Calculations on cubic cerium dialuminide (CeAl$_{2}$) (#227) with DFT-r2SCAN yield a m$_{spin}$(Ce) of 0.94 μ_B. Experimentally, it has an ordered moment of 0.63 μB (for Ce, average ordered moment, modulated structure).
With HSEsol, we obtain for hexagonal intermetallic Ce$_{7}$Ni$_{3}$ (#186) a m$_{spin}$(Ce) of 1.02 μ_B.